* KScO₂ (space group R3̄m): r²SCAN+rVV10 bulk modulus 113 GPa
* KW(PO₄)₂ (space group C2/m): r²SCAN bulk modulus 37 GPa
* SrCuSF (space group P4/nmm): r²SCAN bulk modulus 74 GPa
* Lu₂IrPt (space group Fm3̄m): GGA-PBE bulk modulus 134 GPa
* ReSbO₆ (space group R3̄): r²SCAN bulk modulus 72 GPa
* monoclinic NaOH: r²SCAN bulk modulus 19 GPa
* CrB-type VB: r²SCAN bulk modulus 288 GPa
* RbAuI₂ (space group Pa3̄): r²SCAN+rVV10 bulk modulus 9 GPa
* LaPtAl₃ (space group I4mm): r²SCAN bulk modulus 98 GPa
* Mg₂Ni₃Ge (space group R3̄m): r²SCAN bulk modulus 132 GPa
* LuBeSn (space group P6₃/mmc): r²SCAN bulk modulus 83 GPa
* TiNiB (space group Pnma): r²SCAN bulk modulus 231 GPa
* Rb2Na8O5 (space group I4/mmm): GGA-PBE bulk modulus 36 GPa
* Na₂Au (space group I4/mcm): r²SCAN bulk modulus 27 GPa
* Mg₃Ti₄V₂N₉ (space group I4₁/a): r²SCAN bulk modulus 228 GPa
* Rh₅Pd₃P₄ (space group P4̄3m): r²SCAN bulk modulus 217 GPa
* HfNiAl (space group P6̄2m): GGA-PBE bulk modulus 146 GPa
* Pr₂Fe₃Co₆Si₉ (space group I4/mmm): r²SCAN bulk modulus 174 GPa
* WFeC (space group Pnma): r²SCAN bulk modulus 295 GPa
* MgBeSi (space group P4/nmm): r²SCAN bulk modulus 82 GPa
* Zr₅Ti₄Be₁₂Te₃ (space group P6̄2m): r²SCAN bulk modulus 109 GPa
* orthorhombic CuTe: r²SCAN+rVV10 bulk modulus 29 GPa
* TaV₄Mn₅ (space group I4/mmm): r²SCAN bulk modulus 91 GPa
* CeLuIr4Si4 (space group P4/mmm): GGA-PBE bulk modulus 173 GPa